Computed values

## Al6N2P3As (P3m1)
MACE-MPA-0 (machine-learned potential) results
shear modulus (Hill average): 38.66 GPa
Young's modulus (Hill average): 102.8 GPa
elastic constant C11: 138.0 GPa
elastic constant C12: 71.07 GPa
elastic constant C13: 73.05 GPa
elastic constant C33: 212.0 GPa

## TiNiPd2 (P4/mmm), at 3 GPa
optB86b-vdW results
density of states within about 0.2 eV of the Fermi level: 0.537 states/eV per atom
mean Fermi velocity: 2.038 10⁵ m/s

## LuHfSbO6 (P312)
PBEsol results
formation energy: -2.72 eV/atom

## Fe2Co3Pt (P4mm)
PBEsol results
remark: doubtful: it relaxed to a cell whose proportions differ from the given one's by over 8%
volume: 11.6 Å³/atom

## Fe4Ga4SiGe (C2/m)
PBEsol results
remark: not the ground state
bulk modulus: 121 GPa

## ZrPd5 (Cmmm)
PBEsol results
remark: without LO-TO splitting
highest zone-center phonon frequency: 205 cm-1

## K2SrSnS4 (I-42m), biaxially strained by -3% in the (001) plane
HSE06 results
computed smallest direct gap: 3.505 eV

## Ti3MoGa2 (P4/mmm)
PBEsol results
remark: without LO-TO splitting
highest zone-center phonon frequency: 277 cm-1